At the PBEsol at r2SCAN's lattice level, the complex formed by N incorporated on the O sublattice and Mg incorporated on the In sublattice in bixbyite diindium trioxide (Ia-3, no. 206) (defect charge +2, C1 point symmetry) shows a bond length N-O (at the defect) of 1.262 Å and a mean distance from Mg to 3 O neighbours (for the defect's Mg) of 2.018 Å.
According to r²SCAN, Mg on Al's site next to N on O's site in alpha-Al2O3 (R-3c) (charge +1, C1 symmetry) has a bond length N-O (at the defect) of 1.454 Å, a mean distance from Mg to 2 O neighbours (for the defect's Mg) of 1.887 Å and a net spin moment of 1 μB.
According to r²SCAN, N incorporated on the O sublattice in bixbyite scandium sesquioxide (defect charge +2, C1 point symmetry) has a bond length N-O (at the defect) of 1.381 Å and a net spin moment of 1 μB.